First-principles data

* Ru(0001) with one hcp-bound O atom per four top-layer Ru atoms (2×2 periodicity), surface Ru atom (bonded to 9 Ru, and to N of the adsorbate; 1.1 Å below the adsorbate-free surface's top heavy atom; one of 2 alike) beside intact adsorbed Hf(NMe2)4, adsorbed at an areal density of 0.99/nm²: r2SCAN+rVV10 shortest Ru–Ru bond 2.65 Å, longest Ru-Ru bond distance 2.76 Å, surface–adsorbate Ru–N bond length 2.26 Å